At the MACE-MPA-0 (machine-learned potential) level, the TiNi5Cu2 (100) surface (space group I4/mmm, No. 139) (9.0 Å slab) shows an E_surf of 2.13 J/m².